{"formula": "a-InGaZnO₄ (cooling rate 270 K/ps)", "case": "Zn atom (bonded to 4 O; 3.75 Å from the defect) at interstitial H (charge +1; as a hydroxyl; nearest metals Zn at 2.5 Å, Zn at 2.5 Å, In at 2.7 Å, Ga at 3.0 Å and Ga at 3.0 Å)", "xc": "LAK on r2SCAN geometries", "remark": "such values missed their lab check; a learned potential made the glass; the sign means little, as η is near 1", "⁶⁷Zn NQCC (C_Q) [MHz]": -10.6}